DFT results

Formula & Symmetry & System & Method & Remark & Result \\
\hline
α-alumina & - & V_{Al}–Si_{Al} pair, charge +1, spin 3/2, about C3 symmetry, nucleus: O with 4 Al at 1.86 to 2.07 Å, 2.28 Å from the atom with the most spin, mean of 3 alike & PBEsol on HSE06 geometries & the ground state is unsure & ¹⁷O isotropic hyperfine coupling constant -8.24 MHz; b(¹⁷O) in A∥ = a + 2b -9.35 MHz; nuclear quadrupole coupling constant of ¹⁷O 3.46 MHz; net spin within the atom's Voronoi cell 0.172 electrons \\
alpha-quartz SiO2 & P3221 & Hf on Si's site next to a vacancy of O, charge +1, spin 1/2, about C1 symmetry, nucleus: O with 2 Si at 1.58 to 1.64 Å, 1.58 Å from the atom with the most spin & r2SCAN on HSE06 geometries & this charge is never the stable one; in a test radical the isotropic part was over 25% off the all-electron value & ¹⁷O isotropic hyperfine coupling constant -38.2 MHz; b(¹⁷O) in A∥ = a + 2b -12.5 MHz \\
HfO2 & Pca21 & vacancy of O next to a vacancy of O, charge +1, spin 1/2, on the O site with 3 Hf at a mean 2.10 Å and the O site with 4 Hf at a mean 2.18 Å, about C1 symmetry, nucleus: O with 3 Hf at 2.05 to 2.13 Å, 3.22 Å from the atom with the most spin & r2SCAN on HSE06 geometries & the electron may be partly the host's own; in a test radical the isotropic part was over 25% off the all-electron value & ¹⁷O isotropic hyperfine coupling constant -9.81 MHz; b(¹⁷O) in A∥ = a + 2b -3.96 MHz \\